DFT results

When trigonal Ca2F12In2LiNa [#143] is calculated with HSE, the energy of mixing from NaCaInF6 and LiCaInF6 in the P3 structure is 2.697 meV/atom.